Calculated properties

crystal, space group, system, functional, frequency below which heat is carried in 100 nm grains (50%) [cm-1], frequency below which heat is carried in 100 nm grains (90%) [cm-1]
InSbSe, Cm, at 300 K, r²SCAN+rVV10, 39, 74